Within r2SCAN+rVV10, an inhibitor layer of 1-octanethiol (bound by OctSH → C8H17S* + ½ H2) on bare W(110) slab (A = 1.48 nm², θ = 0.7 molecules nm⁻²) is found to have a mean S-W bond length to the surface of 2.44 Å, an average Bader charge on each molecule's largest adsorbed fragment of -0.69 e and a Δμz of the cell relative to the uninhibited surface, with z along the outward normal and positive meaning positive end outward of 0.75 e Å. a vacuum-separated HfO2 (001) slab containing 6 cation planes and constructed from the antipolar orthorhombic structure (space group Pbca) (Miller indices referred to a 10.0 × 5.2 × 5.0 Å cell, under -1.5% biaxial strain, clean surfaces) was studied in one-shot HSE06 on r2SCAN+rVV10 orbitals and geometries (remark: not checked against measurements; the k-mesh can miss a band edge), where its energy from the valence band maximum to the vacuum level (average of both surfaces) equals 7.79 eV, its χ (mean of both faces) equals 2.51 eV and its calculated electronic band gap (counting any surface states) equals 5.28 eV. Within B2GP-PLYP-D3(BJ)//ωB97X-D3(BJ), the gas-phase dissociative electron attachment e⁻ + Ru(CO)(CNMe) → Ru(CO) + CNMe⁻ (as loosely held pieces) (CNMe: methyl isocyanide) (remark: not checked against measurements; a ground state's spin is unsure) is found to have a thermochemical threshold at 0 K of 2.34 eV. Within optB88-vdW//rev-vdW-DF2, SiH2Cl2* dissociation to SiHCl2* and H* on the Ni/Si-terminated NiSi(111) surface with 2.6 preadsorbed Si atoms per nm² (1.16 nm² surface supercell) (remark: not checked against measurements) is found to have a reaction energy with each species adsorbed separately of -0.66 eV. Within DFT (LDA), polar o-ZrO2 with 6.25% of the cations replaced by Ba and 3.12% of the O sites left vacant as compensation (zero external stress, random alloy modelled by one Zr30Ba2O62 SQS) (remark: not checked against measurements) is found to have an arithmetic mean of the Voigt and Reuss bulk moduli of 189 GPa and a Hill-averaged shear modulus of 94 GPa. polar o-HfO2 with 12.5% of the cations replaced by Gd and 3.12% of the O sites left vacant as compensation ((111) film, εxx = εyy = +2%, single SQS cell (Hf28Gd4O62)) was studied in HSE06 on r2SCAN+rVV10 geometries (remark: not checked against measurements; 4f levels left out), where its calculated electronic band gap (counting any defect levels) equals 5.36 eV. Within a mean-field microkinetic model on r2SCAN+rVV10//rev-vdW-DF2 (worse than guessing on published processes), the three-pulse thermal ALD process for RhAl with Rh(CH2CHCH2)(CO)2 first, Al(CH3)3 second and H2 third on Al- and Rh-co-terminated RhAl(110) (doses: 10 Pa for 2 s then 100 Pa for 10 s then 100 Pa for 10 s, with 5 s purges) (remark: this model missed its lab check; the model has no sink for the precursor's carbon, so any that stays limits growth; self-limited growth) is found to have a net Al GPC at 300 °C of 8.3 atoms/nm² and a net Rh GPC at 300 °C of 8.7 atoms/nm². Within detailed balance with unit sticking on r2SCAN+rVV10//rev-vdW-DF2, cyclo[CH(SiI3)CHCHCHCH] adsorbed on Si-terminated NiSi2(111) (remark: the same calculation in rev-vdW-DF2 missed its lab check on binding energies) is found to have a log10(k_des/s⁻¹) at 200 °C of 1.0, a log10(k_des/s⁻¹) at 300 °C of 4.3 and a log10(k_des/s⁻¹) at 400 °C of 6.6. Within r2SCAN with HSE06 band edges, an Ag interstitial (Ag_i) in 2H-AlN (chemical potentials referenced to the elemental phases) (remark: a lower state may be missing; not checked against measurements) is found to have a formation energy for EF in the middle of the band gap of 7.76 eV and a preferred defect charge q with the electron chemical potential at mid-gap of 1 e. Interstitial Ti in β-Si3N4 (P63/m) (net spin 2 μB at charge +2 and 3 μB at charge +1) was studied in hybrid DFT (HSE06) (remark: such values missed their lab check), where its PL band width W(0 K) for electron capture by the +2 state equals 0.52 eV and its emission bandwidth at 0 K for hole capture by a center of charge +1 equals 0.53 eV. gaseous CoH⁻ (quartet, anion of: cobalt monohydride) was studied in ωB97M-V//ωB97X-D3(BJ) (remark: the doublet is spin-contaminated, so the true gap may differ much; a ground state's spin is unsure), where its doublet-state electronic energy with respect to the quartet state equals 0.26 eV. An O atom (bonded to 2 Si at 1.59 to 1.66 Å with an angle of 134°; 3.4 Å from the defect's centre; 1.5 Å into the amorphous SiO2 from the interface) at a Ge dangling bond (backed by two Si and one Ge) (charge -1; 0.3 Å into the Si0.5Ge0.5 from the interface) in a stack of SiO2/Si0.5Ge0.5(001) with the substrate at its relaxed lattice constant was studied in hybrid DFT (HSE06) (remark: one small model of the interface; the alloy is an ordered stand-in), where its ground-state IAO charge of O equals -0.92 e. A freestanding 0.66-nm-thick (100)-oriented thin film of CoSi (P2_13, no. 198) (12-atomic-layer slab, both sides Co/Si-terminated and cleaved 0.87 Å above the next Co/Si plane, top side covered by an ordered F overlayer (5.2 atoms nm⁻²), at 300 K, current parallel to the more conductive in-plane <100> axis) was studied in PBEsol on rescaled r2SCAN geometries (remark: not checked against measurements; functionals differ widely on its moments), where its ballistic conductance per unit width at E − EF = -0.2 eV equals 2.02 G₀/nm, its ballistic conductance per unit width at E − EF = -0.1 eV equals 2.00 G₀/nm, its ballistic conductance per unit width at E − EF = +0.1 eV equals 3.69 G₀/nm and its ballistic conductance per unit width at E − EF = +0.2 eV equals 3.94 G₀/nm. Within ωB97M-V//r2SCAN+rVV10, the reaction O-H* + Ir(acac)3 → O-Ir(acac)2* + Hacac (Ir(acac)3 = tris(acetylacetonato)iridium) at a full inhibitor layer of (dimethylamino)trimethylsilane (bound by SiMe3(NMe2) + H* → SiC3H9* + C2H7N; 2.8 per nm²) on amorphous SiO2 with 4.1 OH/nm² (1.45 nm² surface unit cell) (remark: not checked against measurements; crowded by its periodic images; from a constrained structure, not a true saddle; one patch of a glass that a learned potential made; the slab has a lower form) is found to have a transition-state energy relative to the adsorbed state of 4.23 eV. An O atom (bonded to 1 Hf at 2.04 Å and 3 Ti at 2.13 to 2.14 Å; 1.2 Å outside the electrode's outer plane that the polarization points towards) in a stack of orthorhombic Hf0.5Zr0.5O2 sandwiched between two TiN(111) electrodes with 5.6 extra O/nm² was studied in r2SCAN ΔSCF (remark: atoms' shifts narrowly missed their lab check; one small model of the interface; the oxide has a head-to-head domain wall; the shift's zero is unsure by a few tenths of an eV), where its O 1s photoelectron peak shift in binding energy, zeroed at the mean line 3 to 5.5 Å into the orthorhombic Hf0.5Zr0.5O2 from the metal equals -0.38 eV. Within rev-vdW-DF2, CpH adsorbed on bare NiAl(110) (undissociated, 1.08 molecules/nm²) (remark: the same calculation in r2SCAN+rVV10 missed its lab check) is found to have an adsorption energy, defined as E(adsorbate/surface) − E(surface) − E(free adsorbate) of -0.66 eV.